Within r²SCAN+rVV10, SeS (P2₁2₁2₁, no. 19) is found to have a calculated band gap of 1.4 eV. Within r²SCAN+rVV10, Nb₅Se₈ (C2/m, no. 12) is found to have an electrons per atom (filled shells, Nb 4d) of 4.2, a band centre from the Fermi level (filled shells, Nb 4d) of -2.71 eV, an electrons per atom (filled shells, Se 4p) of 4.3 and a band centre from the Fermi level (filled shells, Se 4p) of -3.61 eV. MgPd₅As (P4/mmm, no. 123) was studied in r2SCAN meta-GGA, where its bulk modulus equals 149 GPa. Within r2SCAN meta-GGA, ZrNiAl₂ (R3̄m, no. 166) is found to have a magnetic moment of 0.1 μB/atom. Ba₃GaS₄Br (Pnma, no. 62) was studied in r²SCAN+rVV10, where its gap slope with pressure equals -1.4 meV/GPa, its calculated gap slope with log volume equals 0.06 eV, its calculated least direct gap slope with log volume equals 0.06 eV and its hydrostatic bulk modulus equals 44.3 GPa. Within r²SCAN+U, MgCr₂O₂(PO₄)₂ (Fddd, no. 70) is found to have a quadrupole coupling size (Cr) of 39.8 MHz, a highest NQR line (Cr) of 20.2 MHz, a field gradient Vzz (P) of 0.78 ×10²¹ V/m² and a field gradient's asymmetry (P) of 0.69. Within r2SCAN meta-GGA, ZrMnC (P-62m) is found to have a field gradient Vzz (Zr) of -0.24 ×10²¹ V/m², a field gradient's asymmetry (Zr) of 0.01, a quadrupole coupling size (Zr) of 1.04 MHz, a highest NQR line (Zr) of 0.312 MHz, a field gradient Vzz (Mn) of 0.84 ×10²¹ V/m² and a field gradient's asymmetry (Mn) of 0.62. Within r²SCAN+rVV10, Na₂CeN₂ (P3̄m1, no. 164) is found to have an electron effective mass of 12.00 m_e. Within r²SCAN+rVV10, La6GeAs3Cl2 (C2/m) is found to have a states at the Fermi level per eV per atom of its element (Cl 3p) of 0.038. Within r2SCAN meta-GGA, UMoB₄ (Cmmm, no. 65) is found to have a magnetic moment of 0.0 μB/atom. Within r2SCAN meta-GGA, BaAuGa₃ (Cmcm, no. 63) is found to have a mean Bader charge (Ba) of 1.26 e, a mean Bader charge (Au) of -1.05 e and a mean Bader charge (Ga) of -0.07 e. Ba4As2Cl (R-3m) was studied in r²SCAN+rVV10, where its volume equals 43 Å³/atom. Ta₃W₂Mo₃ (Immm, no. 71) was studied in r2SCAN meta-GGA, where its colour CIELAB (L*) equals 79, its colour CIELAB (a*) equals 2, its colour CIELAB (b*) equals 3 and its colour CIELAB (C*) equals 3. Within r²SCAN shifted to the HSE06 gap+SOC, Rb3YBi2S6 (C2/m) is found to have a refractive index at 589 nm (perpendicular to the ab plane) of 2.67, a refractive index at 589 nm (along a) of 3.09 and a refractive index at 589 nm (along b) of 3.09. Within r²SCAN+rVV10, CrSeBr (P3m1, no. 156) is found to have a volume of 23 Å³/atom. Within r²SCAN+U shifted to the HSE06 gap, TlVW₂O₈ (P3̄m1, no. 164) is found to have an onset of direct absorption at 1 per μm of 4.14 eV, a calculated onset above band gap of 1.18 eV, an onset of direct absorption at 10 per μm of 4.63 eV, a direct absorption at 589 nm of 0.00 per μm and an efficiency of an ideal solar cell 0.5 μm thick by direct absorption of 1.0 %. CoNi₃Zn (P2₁/m, no. 11) was studied in r2SCAN meta-GGA, where its resistivity times mean free path along worst axis equals 11.1 ×10⁻¹⁶ Ω m² and its spin polarisation of current equals 75 %. Within r2SCAN meta-GGA, NiPd₂Pt₂ (I4/mmm, no. 139) is found to have an interband ε2 (3 eV) of 11 and an interband ε2 (5 eV) of 4.7. Within r2SCAN meta-GGA, TiV₂Mo₂ (Cmcm, no. 63) is found to have a field gradient Vzz (Ti) of 0.54 ×10²¹ V/m², a field gradient's asymmetry (Ti) of 0.55, a quadrupole coupling size (Ti) of 3.25 MHz and a highest NQR line (Ti) of 0.674 MHz. Ca₃LaRh₂ (C2/m, no. 12) was studied in r2SCAN meta-GGA, where its permittivity at 633 nm (ε1) equals -2.3 and its permittivity at 633 nm (ε2) equals 15. Within r2SCAN meta-GGA, Gd₃O₄Cl (Cmcm, no. 63) is found to have an energy above hull of 8 meV/atom, a cohesive energy of 6.68 eV/atom and a density of 6.68 g/cm³. Tl₂Rh₂USe₆ (C2/m, no. 12) was studied in r²SCAN+rVV10, where its sizes of spin moments (with spin-orbit coupling, U) equals 1.61 μB and its net spin moment (with spin-orbit coupling) equals 1.77 μB per formula unit. Ta₂MoPd (P4/mmm, no. 123) was studied in r2SCAN meta-GGA, where its volume equals 17 Å³/atom. Y₆As₅Te (C2/m, no. 12) was studied in r²SCAN+rVV10, where its absorption of a small sphere in water (400 to 700 nm) equals 10 μm²/μm³ and its absorption of a small sphere in water (700 to 1350 nm) equals 3.1 μm²/μm³. TiAgZn4 (P4/mmm) was studied in r2SCAN meta-GGA, where its wavelength (dip in reflectance) equals 580 nm and its reflectance (dip in reflectance) equals 54 %. Within r²SCAN+U, BaSrNiF₆ (P3̄1c, no. 163) is found to have a field gradient Vzz (F) of 5.44 ×10²¹ V/m² and a field gradient's asymmetry (F) of 0.23. Ag₁₅In₄Sn (P4/mmm, no. 123) was studied in r2SCAN meta-GGA, where its reflectance (450 nm) equals 64 %, its reflectance (550 nm) equals 83 %, its reflectance (633 nm) equals 88 % and its reflectance (650 nm) equals 88 %. Ba₆O₅Se (C2/m, no. 12) was studied in r2SCAN meta-GGA, where its mean Bader charge (Ba) equals 1.47 e, its mean Bader charge (O) equals -1.48 e and its mean Bader charge (Se) equals -1.40 e. K5Na(S2O6)2Cl2 (P4/mnc) was studied in r2SCAN meta-GGA, where its field gradient Vzz (Na) equals 0.173 ×10²¹ V/m², its field gradient's asymmetry (Na) equals 0.00, its quadrupole coupling size (Na) equals 0.436 MHz, its highest NQR line (Na) equals 0.218 MHz, its field gradient Vzz (S) equals -0.37 ×10²¹ V/m² and its field gradient's asymmetry (S) equals 0.11. Fr2TcF6 (Fm-3m) was studied in r2SCAN meta-GGA, where its electron effective mass equals 32.00 m_e. Y₂Pd₅Cu₅ (Pmmm, no. 47) was studied in r2SCAN meta-GGA, where its permittivity at 633 nm (ε1) equals -7.2 and its permittivity at 633 nm (ε2) equals 17. La₆Mg₂CoN (I4/m, no. 87) was studied in r2SCAN meta-GGA, where its interband ε2 (3 eV) equals 8.8 and its interband ε2 (5 eV) equals 4.6.